Simulation summary

Fd-3m TiW(100) [bcc (100)]/R3m GeTe(11-20) was studied in r2SCAN+rVV10 (remark: this method failed a lab check: work of separation), where its work of separation equals 2.97 J/m2.
P4₂/mnm SnO₂(101)/Cm ScAl₃N₄(010) [wurtzite (11-20)] was studied in r2SCAN+rVV10, where its work of separation equals 2.58 J/m2, its minimum interfacial distance equals 1.72 Å and its interface dipole equals 1.84 eV.
Fm-3m NbN(100)/I-42m Cu₂CdGeTe₄(001) was studied in r2SCAN+rVV10 (remark: this method failed a lab check: work of separation), where its work of separation equals 0.94 J/m2.
P63/mmc Ti2AlC(0001) on F-43m ZnTe(110) was studied in r2SCAN+rVV10 (remark: this method failed a lab check: work of separation), where its work of separation equals 2.37 J/m2.
P6₃/mmc Ti₂InN(0001)/P6₃/mmc Ru(0001) was studied in r2SCAN+rVV10, where its work of separation equals 5.75 J/m2, its minimum interfacial distance equals 2.45 Å and its contact potential across the interface equals -0.22 eV.
Within r2SCAN+rVV10, Fd-3m Y2Ti2O7(110) on F-43m ScNiSb(110) is found to have a work of separation of 1.14 J/m2 and a minimum interfacial distance of 1.94 Å.
Within r2SCAN+rVV10, P4/nmm ZrS(001)/P-3m1 La₂O₂S(01-11) (remark: this method failed a lab check: work of separation) is found to have a work of separation of 0.54 J/m2.
P4/mbm Nb3Si2(100) on I-4 ZnAl2Se4(001) was studied in r2SCAN+rVV10 (remark: this method failed a lab check: work of separation), where its work of separation equals 1.76 J/m2.